| Crystal | Symmetry | Theory | Remark | Maximum zone-center phonon frequency (no LO-TO splitting) [cm⁻¹] |
|---|---|---|---|---|
| trigonal AlIn2N2P | P3m1 | PET-OMAD-S (machine-learned potential) | without LO-TO splitting | 718 |